DFT results

## Ga2AlSbAs2 (space group Cm)
r²SCAN results
length of lattice vector a: 13.66 Å
unit cell dimension b: 4.125 Å
lattice constant c: 5.825 Å
lattice parameter β (conventional cell): 115.1 degrees

## Ti2MoSi6 (space group C222)
PBEsol results
length of lattice vector a: 4.667 Å
unit cell dimension b: 8.088 Å
lattice constant c: 6.474 Å
calculated density: 4.895 g/cm^3
⟨dNN⟩: 2.533 Å
separation of the closest pair of atoms: 2.523 Å

## YAlO3 (space group R-3c)
r²SCAN results
length of lattice vector a: 5.259 Å
lattice constant c: 12.63 Å
calculated density: 5.396 g/cm^3
⟨dNN⟩: 1.959 Å
separation of the closest pair of atoms: 1.887 Å
observed: YAlO3 (Pnma): density 5.37 g/cm³ (298 K, Ce-activated)

## ordered Mg0.2Cd0.2Hg0.6S (space group Imm2)
r²SCAN results
length of lattice vector a: 4.160 Å
unit cell dimension b: 4.160 Å
lattice constant c: 29.10 Å
calculated density: 5.926 g/cm^3
⟨dNN⟩: 2.526 Å
separation of the closest pair of atoms: 2.457 Å

## ordered GaP0.6As0.4 (space group Cm)
PBEsol results
length of lattice vector a: 6.767 Å
unit cell dimension b: 3.907 Å
lattice constant c: 16.11 Å

## ordered Sc0.25In0.25Al0.5N (space group I-4), point defect Ge_In, site fraction 1/4
r²SCAN results
length of lattice vector a: 4.669 Å
lattice constant c: 9.075 Å
⟨dNN⟩ (dopant site, 4-fold coordination): 1.990 Å
volume change per atom: -1.147 %

## TaAl (space group P4/mmm)
PBEsol results
length of lattice vector a: 2.809 Å
lattice constant c: 4.160 Å
calculated density: 10.52 g/cm^3
⟨dNN⟩: 2.809 Å
separation of the closest pair of atoms: 2.809 Å

## VCr2AlO6 (space group R3), point defect Sn_Al, site fraction 1/4
PBE results
remark: not the ground state
length of lattice vector a: 5.041 Å
lattice constant c: 13.67 Å
⟨dNN⟩ (dopant site, 6-fold coordination): 2.084 Å
volume change per atom: 3.103 %

## CaMgS2 (space group R-3m), Cu substituting for Mg, 1 in 7
PBEsol results
length of lattice vector a: 3.818 Å
lattice constant c: 18.60 Å
⟨dNN⟩ (dopant site, 6-fold coordination): 2.574 Å
volume change per atom: -1.115 %

## rock-salt InSe
PBE results
length of lattice vector a: 5.920 Å

## AlPO4 (space group I-4), Si substituting for Al, 1 in 5
PBEsol results
length of lattice vector a: 5.026 Å
lattice constant c: 7.396 Å
⟨dNN⟩ (dopant site, 4-fold coordination): 1.640 Å
volume change per atom: -1.290 %

## ordered Si2.5Ge0.5N4 (space group Pm), point defect C_N (site 8 of 8), with 6.25% carbon
r²SCAN results
length of lattice vector a: 7.664 Å
unit cell dimension b: 2.951 Å
lattice constant c: 7.731 Å
⟨dNN⟩ (dopant site, 3-fold coordination): 1.819 Å
volume change per atom: 1.362 %

## L12 Fe3Pt, point defect Pb_Pt, with 25% lead
PBEsol results
length of lattice vector a: 3.714 Å
⟨dNN⟩ (dopant site, 12-fold coordination): 2.673 Å

## NaAlGe (space group P4/nmm), point defect Cu_Ge, site fraction 1/8
PBE results
length of lattice vector a: 4.173 Å
lattice constant c: 7.460 Å
⟨dNN⟩ (dopant site, 4-fold coordination): 2.467 Å
volume change per atom: -0.651 %

## ordered Ba0.5Sr0.5SO3 (space group Pm), point defect Bi_S (site 2 of 2), with 25% bismuth
LDA results
remark: doubtful
length of lattice vector a: 4.397 Å
⟨dNN⟩ (dopant site, 3-fold coordination): 2.044 Å

## TaWSSe3 (space group P3m1), point defect Cl_S, site fraction 1/4
PBE+D3(BJ) results
length of lattice vector a: 3.318 Å
lattice constant c: 12.60 Å
⟨dNN⟩ (dopant site, 3-fold coordination): 2.566 Å
volume change per atom: 0.389 %

## ordered In0.8Ga0.2P0.6As0.4 (space group Cm)
PBEsol results
length of lattice vector a: 7.196 Å
unit cell dimension b: 4.155 Å
lattice constant c: 17.19 Å

## MgRhNi2C (space group P4/mmm)
PBEsol results
length of lattice vector a: 3.799 Å
lattice constant c: 3.976 Å
calculated density: 7.425 g/cm^3
⟨dNN⟩: 2.075 Å
avg. distance from Rh to its 2 NNs: 1.988 Å

## CoPtAl2 (space group P4/mmm), point defect Pd_Pt, with 25% palladium
PBE results
length of lattice vector a: 2.987 Å
lattice constant c: 5.918 Å
⟨dNN⟩ (dopant site, 14-fold coordination): 2.793 Å
volume change per atom: -0.230 %

## ordered Zn0.25Cd0.75Se0.5Te0.5 (space group P3m1), point defect In_Cd (next to 4 Te), site fraction 1/12
PBE results
length of lattice vector a: 4.456 Å
lattice constant c: 14.74 Å
⟨dNN⟩ (dopant site, 4-fold coordination): 2.858 Å
volume change per atom: 0.884 %

## TaNb2CN2 (space group C2), O substituting for C, under +2.4% of biaxial strain in the (100) plane (on the ordered crystal's own axes), 1 in 4
LDA results
length of lattice vector a: 6.332 Å
unit cell dimension b: 5.227 Å
lattice constant c: 4.193 Å
⟨dNN⟩ (dopant site, 6-fold coordination): 2.266 Å
volume change per atom: 0.006 %

## InAlPAs (space group P3m1)
r²SCAN results
length of lattice vector a: 4.081 Å
lattice constant c: 20.20 Å

## Na2GeO3 (space group Cmc21), point defect Ga_Ge, site fraction 1/6
PBEsol results
length of lattice vector a: 10.82 Å
unit cell dimension b: 6.314 Å
lattice constant c: 4.937 Å
⟨dNN⟩ (dopant site, 4-fold coordination): 1.847 Å
volume change per atom: 0.752 %

## In2Ga4Se3S3 (space group Cm)
r2SCAN+D3(BJ) results
length of lattice vector a: 19.55 Å
unit cell dimension b: 3.744 Å
lattice constant c: 8.339 Å
calculated density: 4.734 g/cm^3
⟨dNN⟩: 2.406 Å
lattice parameter β (conventional cell): 104.7 degrees

## MnB2 (space group P6/mmm), Ti substituting for Mn, 1 in 8
PBEsol results
length of lattice vector a: 2.981 Å
lattice constant c: 2.941 Å
⟨dNN⟩ (dopant site, 12-fold coordination): 2.284 Å
volume change per atom: 1.665 %

## Co3Ni2Si10 (space group P-1), point defect Fe_Ni, site fraction 1/4
LDA results
length of lattice vector a: 3.740 Å
unit cell dimension b: 6.474 Å
lattice constant c: 8.363 Å
⟨dNN⟩ (dopant site, 8-fold coordination): 2.275 Å
volume change per atom: -0.074 %

## NiCuAl4 (space group P3m1)
r²SCAN results
length of lattice vector a: 2.763 Å
lattice constant c: 12.51 Å

## ordered W0.75Mo0.25S0.5Se1.5 (space group P3m1), point defect As_Se (site 3 of 6), with 16.7% arsenic
PBE+D3(BJ) results
length of lattice vector a: 3.230 Å
lattice constant c: 25.15 Å
⟨dNN⟩ (dopant site, 3-fold coordination): 2.585 Å
volume change per atom: -1.287 %

## ZnS (space group Cm), P substituting for S (site 1 of 5), 1 in 15
PBEsol results
length of lattice vector a: 6.553 Å
unit cell dimension b: 3.781 Å
lattice constant c: 15.70 Å
⟨dNN⟩ (dopant site, 4-fold coordination): 2.295 Å
volume change per atom: 0.413 %

## CsCl-type RuAl, point defect Ge_Al, site fraction 1/16
r²SCAN results
length of lattice vector a: 2.982 Å
⟨dNN⟩ (dopant site, 8-fold coordination): 2.554 Å
volume change per atom: 0.005 %

## AlN, point defect O_N, site fraction 1/18
PBEsol results
length of lattice vector a: 3.117 Å
lattice constant c: 5.013 Å
⟨dNN⟩ (dopant site, 4-fold coordination): 1.946 Å
volume change per atom: 0.889 %

## ordered Sc0.6In0.4N (space group R-3m)
PBEsol results
length of lattice vector a: 3.234 Å
lattice constant c: 38.91 Å